Crystal  Symmetry  System  Theory  γ$_{surf}$ [J m⁻²]
Pd$_{4}$Cu$_{5}$ (110)  I4/mmm  17.0 Å film  MACE-MPA-0 (machine-learned potential)  1.40
Rh$_{3}$Ni$_{2}$CuAl$_{6}$ (001)  C2/m  6.2 Å film  MACE-MPA-0 (machine-learned potential)  1.55
UPt$_{3}$ (10$\bar{1}$0)  P6$_{3}$/mmc  9.8 Å film  PBEsol  1.89
Mg4Au3As  R-3m  (10-10) surface, 5.3 Å film  PBEsol  0.82